Calculated properties

ωB97M-V/C-PCM//B3LYP-D4 gives the cleavage of the B–O bond in the borosilicate glass model cluster B(OH)₂–OSi(OH)₃ by aqueous F⁻ (plus 6 explicit H2O, etchant conc. 1 M, proceeding associatively) (remark: this method missed its lab check) a Gibbs energy barrier at 25 °C (largest rise from the reactants or any minimum reached first) of 57.3 kJ/mol and a log10 of the Eyring rate per bond in s⁻¹ (25 °C, 1 mol/L of etchant) of 2.8. r2SCAN molecular dynamics predicts that the recoil ejection of F from the surface of initially bare monoclinic HfO2(-111), then modified (added HF: 1.5 per nm²) (kick along the outward normal to the F atom, which has 1 F-Hf bond to the surface and lies 0.07 Å below the highest atom, 1.31 nm² cell at 0 K) (remark: not checked against measurements; it probably comes clear as an ion, and the cost of making it neutral is counted) has an outward kinetic energy left to the F once it has escaped (estimated after a recoil of 8.014 eV) of 0.18 eV. RPBE on rescaled r2SCAN geometries gives a pair of substitutional tungsten (replacing molybdenum) and interstitial hydrogen atoms in molybdenum (Mo) (Im3̄m, No. 229) (supercell of 108 sites, d_pair = 5.30 Å, no host neighbors in common, CN(H–Mo) = 4) (remark: not checked against measurements) a binding energy (positive if they attract) of 0.002 eV. RPBE ΔSCF on r2SCAN+rVV10 geometries predicts that a Cl atom (bonded to 3 Ta of the surface; one of 2 alike) of reacted BCl3 (split into BCl (on Ta) and 2 × Cl (on Ta)) on uncovered (110) face of tantalum (coverage 0.81 × 10¹⁴ cm⁻²) (remark: its lab check passed, but had no case like this; other products may be lower) has a core-level Cl 2p3/2 binding energy (from the Fermi level, calibrated to one measured line) of 199.65 eV. HSE06-D3//r2SCAN+rVV10 predicts that CF3 adsorbed on bare monoclinic ZrO2(-111) (coverage 0.75 per nm², intact) (remark: not checked against measurements; at best metastable, as a reacted form is lower in r2SCAN+rVV10) has an adsorption energy (negative if bound) of -1.47 eV. r2SCAN+rVV10//rev-vdW-DF2 predicts that NiCl₂* → NiCl* + Cl* on I-precovered Ni/Si-terminated NiSi(111) (5.2 I/nm²) (in-plane cell area 1.16 nm²) (remark: the same calculation in rev-vdW-DF2 missed its lab check on clean surfaces' barriers; the layer rearranges into a higher form than its reference, and a lower one may exist; the barrier may be too high, as the path starts above the reactants' lowest state; the saddle has no imaginary mode on a rigid slab; the saddle is mainly another motion than the bond's breaking) has a reverse activation barrier from the separately adsorbed products of 1.10 eV. hybrid DFT (HSE06) gives Pd on Ba's site in rhombohedral BaTiO3 (R3m) (with the pure elements as reservoirs) (remark: a hybrid suits this metal reservoir poorly; not checked against measurements) a formation energy with Fermi level at valence band top (charge -2) of 13.24 eV. HSE06 (partly with r2SCAN force constants) + T-matrix and Boltzmann transport predicts that Al at an interstitial site in rutile germanium dioxide ([defect] = 1×10²⁰ cm⁻³, q = +3, ignoring scattering from mobile carriers) (remark: the same calculation in r2SCAN missed its lab check on dopants that give free carriers; the defect's scattering is probably a little low) has a mean phonon-defect scattering rate (1.5 THz) of 4.4 ns⁻¹, a mean phonon-defect scattering rate (2 THz) of 16 ns⁻¹, a mean phonon-defect scattering rate (3 THz) of 100 ns⁻¹, a mean phonon-defect scattering rate (4 THz) of 280 ns⁻¹, a mean phonon-defect scattering rate (6 THz) of 160 ns⁻¹ and a mean phonon-defect scattering rate (8 THz) of 160 ns⁻¹. r2SCAN+rVV10//rev-vdW-DF2 predicts that the reaction N2H4* → NH2NH* + H* on Ir(211) precovered with 1.6 (Cp) per nm² (1.82 nm² cell) (remark: not checked against measurements) has a reaction energy (each species adsorbed separately) of -0.80 eV. DFT (r2SCAN) predicts that substitutional Li on the In site in c-indium oxide (charge 0, C2 symmetry, local vibrational mode: the 3rd highest of 3, in a phonon gap) (remark: its lab check passed, but had no case like this; may lie within the host's longitudinal optical band) has a harmonic wavenumber of 272 cm-1, a harmonic wavenumber (80-site cell, one k-point) of 266 cm-1, a harmonic wavenumber (⁶Li in place of ⁷Li at the defect's Li) of 272 cm-1 and a harmonic wavenumber (¹⁸O in place of ¹⁶O at the defect's O) of 269 cm-1. harmonic transition-state theory on rev-vdW-DF2 predicts that the reaction CH2NH* → CHNH* + H* on Al/Cu-terminated η2-CuAl(001) (axes b < c < a) (remark: this method missed its lab check on barriers) has a log10 of the forward rate constant in s⁻¹ (200 °C) of 7.1, a log10 of the forward rate constant in s⁻¹ (300 °C) of 8.2, a log10 of the forward rate constant in s⁻¹ (400 °C) of 9.0, a log10 of the backward rate constant in s⁻¹ (300 °C, per site at unit coverages) of 10.8 and a log10 of the reaction probability per collision from the gas (300 °C) of 0.0. DD-PBE0 predicts that O_i defect in amorphous Ga-Zn oxide, cation ratio Ga:Zn = 2:1 (at a site where it rests at charge 0 as a peroxide ion, with O bonded to Ga at 1.90 Å, and O bonded to Zn at 2.05 Å, Zn at 2.08 Å, Ga at 2.19 Å) (remark: a learned potential made the glass; not checked against measurements, and a related check on crystals missed; a single hole may be bound too weakly; one site in one model; includes a lasting rearrangement of the glass) has an effective correlation energy U of -0.57 eV. DD-r2SCAN gives the Au–B complex (Au_{Si}–B_{Si}) in c-silicon (spin state with total moment 2 μB for defect charge 0 and 3 μB for defect charge -1) (remark: the spin is unsure; the pair isn't bound at some charges; such values missed their lab check) a relaxation energy (charge 0, from the geometry of charge -1) of 0.08 eV, a Huang Rhys factor (charge 0, from the geometry of charge -1) of 4.0, an effective phonon energy (charge 0, along the 0/-1 configuration coordinate) of 21 meV, a relaxation energy (charge -1, from the geometry of charge 0) of 0.09 eV, a Huang Rhys factor (charge -1, from the geometry of charge 0) of 4.1 and an effective phonon energy (charge -1, along the 0/-1 configuration coordinate) of 21 meV. PBE0-D3(BJ)/SMD//B3LYP-D4 predicts that the aqueous cleavage of the Hf-O bond of Hf(OH)3-OAl(OH)2(H2O) (a cluster model of doped or mixed HfO2) by F⁻ (pathway with the entering group first bound to the metal, at 1 M etchant with 3 more explicit waters) (remark: this method missed its lab check; the metal has fewer neighbors than in many solids, so may react far more easily than its film; the metal may hold too few waters; ωB97M-V's barriers on metals are below measured ones; forms with a further bridge, which can be much lower, were left out) has a Gibbs energy barrier at 25 °C (largest rise from the reactants or any minimum reached first) of 53.0 kJ/mol and a log10 of the Eyring rate per bond in s⁻¹ (25 °C, 1 mol/L of etchant) of 3.5. optB86b-vdW on r2SCAN geometries gives Cr diffusion via vacancies in tantalum hemicarbide (Ta₂C) (P3̄m1, No. 164) (on the Ta sublattice, in a pair with one Ta vacancy) a magnetic moment of Cr (in the lowest state) of 1.47 μB. PBEsol on rescaled r2SCAN geometries predicts that the V_Ir–B complex in iridium oxide (IrO₂) (P4₂/mnm, No. 136) (B coordinated by 3 O, vacancy formation energy included, referenced to α-rhombohedral B and elemental Ir) (remark: not checked against measurements) has a solution energy (without zero-point energy) of -1.49 eV. hybrid DFT (HSE06) gives substitutional Y on the Bi site in alpha-bismuth telluride (remark: this method missed its lab check) an only stable charge of 0.00 e. DD-PBE0 on HSE06 geometries gives Ge on Al's site next to Si on Al's site in wurtzite AlN (P63mc) (charge -1, spin 1/2, about Cs symmetry, nucleus: Al with 4 N at 1.87 to 1.92 Å, 2.86 Å from the atom with the most spin, mean of 2 alike) (remark: this charge is never the stable one) a quadrupole coupling eQVzz/h of ²⁷Al of -2.88 MHz and a net spin on the atom (in its Voronoi cell) of 0.056 electrons. DFT (r2SCAN) predicts that a C dangling bond (backed by three Si) with added SH near the interface of Al2O3 on 4H-SiC(0001) (depth 1.1 Å in the 4H-SiC, Al₂O₃ on C-face (0001̄), interface 2) (remark: one site in one model; the glass itself may hold the carrier; a lower structure may be missing; the passivant doesn't stay bonded at the defect; the defect moves or rebonds away from this site; its depth differs with its charge; the same calculation in HSE06 missed its lab check) has a transition level above valence band of 4H-SiC (-1/-2) of 2.52 eV. DFT (r2SCAN) predicts that a Ga atom (bonded to 5 O; to 4 O without the defect; 3.78 Å from the defect) at an O vacancy (charge 0; the missing O was bonded to 3 In and 1 Ga; nearest metals In at 1.5 Å, In at 2.4 Å, Ga at 2.5 Å, In at 2.6 Å and In at 2.8 Å) in a-InGaO (In:Ga = 3:1) (remark: such values missed their lab check; a learned potential made the glass; it may ionize in a larger cell; includes a lasting rearrangement of the glass) has a quadrupole coupling C_Q of ⁷¹Ga of 20.9 MHz and a field-gradient asymmetry η of 0.47. DFT (r2SCAN) gives a Zn atom (bonded to 5 O; 2.37 Å from the defect) at interstitial H (charge +1; as a hydroxyl; nearest metals Ga at 2.3 Å, Zn at 2.4 Å, Zn at 2.8 Å, Ga at 3.0 Å and Ga at 3.3 Å) in amorphous Ga-Zn oxide (Ga:Zn = 5:1) (remark: not checked against measurements; a learned potential made the glass; without the cell's charged background, about 0.2 eV higher per unit of positive charge; with the core hole its sign may differ) an initial-state Zn 1s binding-energy shift (relative to its element's mean in the defect-free film) of 0.16 eV and an initial-state Zn 1s binding-energy shift (relative to the same atom without the defect) of 0.18 eV. DFT-PBEsol gives V migration by the vacancy mechanism in W (Im-3m) (path: the lowest for long-range travel, on W's site, paired with a vacancy of W) (remark: a rival form or path lies close; this method missed its lab check) a migration volume (positive if pressure raises the barrier) of 0.5 Å³, a slope of the migration barrier with tensile biaxial strain in the (110) plane (minimum over orientations) of -75 meV/%, a slope of the migration barrier with tensile biaxial strain in the (110) plane (maximum over orientations) of 50 meV/%, a slope of the migration barrier with tensile strain under uniaxial stress along [100] (minimum over orientations) of -6 meV/% and a slope of the migration barrier with tensile strain under uniaxial stress along [100] (maximum over orientations) of -2 meV/%. r2SCAN molecular dynamics gives a recoiling B atom in BN (hexagonal BN structure, bonded to 3 N, 192-atom cell at 0 K, at r2SCAN+rVV10's lattice, kicked along [-0.54 -0.46 1 0.4], 43° from pointing at a bonded neighbour, on a line that passes 0.8 Å from the B atom 5.0 Å ahead, one trajectory after a recoil of 32.6 eV) a kinetic energy of the struck atom (at 258.31 fs) of 0.10 eV and a kinetic energy of the struck atom (at 384.69 fs) of 0.11 eV. r2SCAN+rVV10 gives NO adsorbed on a free monolayer of WSe2 (coverage 0.66 per nm², intact) a deformation energy of the surface of 0.00 eV, a deformation energy of the adsorbate of 0.00 eV, an interaction energy of the deformed adsorbate and surface of -0.14 eV, a nonlocal dispersion term of the adsorption energy of -0.09 eV, a zero-point energy change on adsorption of 0.02 eV and a highest harmonic wavenumber of the adsorbate of 1919 cm-1. LAK on r2SCAN geometries gives an In atom (bonded to 5 O; to 6 O without the defect; 2.83 Å from the defect) at an O vacancy holding two H (charge +2; as one H on metal and a hydroxyl; the missing O was bonded to 2 In, 1 Ga and 1 Zn; nearest metals Zn at 1.8 Å, Ga at 1.9 Å, In at 2.8 Å, In at 2.8 Å and In at 3.2 Å) in amorphous In-Ga-Zn-O (In:Ga:Zn = 3:2:1) (remark: such values missed their lab check, which had only other elements; a learned potential made the glass) a quadrupole coupling C_Q of ¹¹⁵In of 294 MHz. rev-vdW-DF2 gives dissociation of adsorbed AlH₂Br into AlHBr* and H* on Al-terminated ZrAl₃(110) (D0₂₃ structure) (remark: this method puts whole depositions too far uphill) a reaction energy (each species adsorbed separately) of 0.18 eV. PBE0-D3(BJ)//ωB97X-D3(BJ) gives MoCl₃F₂ + HF → MoCl₂F₃ + HCl (gas-phase protonolysis) (remark: the same calculation in ωB97M-V missed its lab check on transition metals' reaction enthalpies) a reaction enthalpy at 298 K of 2.2 kJ/mol. r2SCAN with a full core hole gives an O atom (of a hydroxyl; neighbours Ga at 2.04 Å (which has 5 O), In at 2.26 Å (5 O), In at 2.42 Å (6 O); H at 0.976 Å; 0.98 Å from the defect) at interstitial H (charge +1; as a hydroxyl; nearest metals Ga at 2.5 Å, In at 2.8 Å, In at 2.9 Å, In at 3.0 Å and In at 3.0 Å) in a-InGaZnO₄ (low density, 4.75 g/cc) (1 eV line broadening, absolute energy scale set by the measured peak of ZnO) (remark: not checked against measurements; a learned potential made the glass; includes a lasting rearrangement of the glass) a peak cross-section of the O K-edge absorption (1st of 2 peaks) of 1.84 Mb and a peak cross-section of the O K-edge absorption (2nd of 2 peaks) of 0.52 Mb. PBEsol on HSE06 geometries gives the Al–W complex (Al_{Hf}–W_{Hf}) in ordered Hf₀.₅Zr₀.₅O₂ (Pc, No. 7) (polar orthorhombic phase, Hf and Zr in alternate (001) planes, charge -1, spin 1, about C1 symmetry, nucleus: W with 7 O at 1.98 to 2.31 Å, part of the defect and with the most spin) (remark: transition-metal guests' couplings missed their lab check; much of the isotropic part may be the PAW potential's error; the PAW potential made test molecules' isotropic parts too large; the orbital term is left out, and may be large; the isotropic part lacks core polarization) an isotropic ¹⁸³W hyperfine coupling a of -112 MHz. RPBE//r2SCAN+rVV10 gives the reaction Si-O-H* + SiMe3(NMe2) → Si-O-SiMe3* + HNMe2 (next cycle's ligand exchange; following O-H* + SiCl4 → O-SiCl3* + HCl and then O-SiCl3* + H2O → O-SiCl2(OH)* + HCl and then O-SiCl2(OH)* + H2O → O-SiCl(OH)2* + HCl and then O-SiCl(OH)2* + H2O → O-Si(OH)3* + HCl; the grafted Si is bonded to one O of the surface) on α-cristobalite SiO2(101) with 4.9 single silanols per nm² (1.63 nm² cell) (remark: not checked against measurements) an adsorption energy before reaction (negative if bound) of -0.03 eV, a reaction energy (from the separated reactants to the separated products) of -0.54 eV, a reaction energy (from the separated reactants to the separated products, at the best site found) of -0.57 eV, a reaction energy (from the separated reactants to the adsorbed products, before desorption) of -0.36 eV and a desorption energy of the gaseous product of -0.18 eV. r2SCAN+rVV10 gives the removal of one surface atom as CuF2(g) on Cu(100) slab, initially bare, with F surface coverage of 3.9 atoms per square nanometre (surface area of 1.01 nm² per cell) (remark: not checked against measurements; an upper bound) a removal energy (at the easiest site found, with any ligands taken from the surface) of 4.37 eV. hybrid DFT (HSE06) predicts that the In–In complex (In_{Sn}–In_{Sn}) in cassiterite (tin dioxide) (global-minimum configuration found for each charge state) (remark: the supercell may bias an open shell's anisotropy; not checked against measurements) has a transition level above the valence band top at a hydrostatic volume change of -1.5% (0/-1) of 0.604 eV, a transition level above the valence band top at a hydrostatic volume change of +1.5% (0/-1) of 0.626 eV, a transition level above the valence band top at -2% biaxial strain in the (001) plane (0/-1) of 0.611 eV, a transition level above the valence band top at +2% biaxial strain in the (001) plane (0/-1) of 0.628 eV, a transition level above the valence band top at -1% strain under uniaxial stress along [100] in the most favourable orientation (0/-1) of 0.618 eV and a transition level above the valence band top at +1% strain under uniaxial stress along [100] in the most favourable orientation (0/-1) of 0.619 eV.